Calculated properties

[HSE] CaF2 (calcium fluoride) in Fm-3m, no. 225, Li interstitial (remark: this charge state isn't settled): nearest-neighbour Li–F distance, charge state +1 = 2.19 Å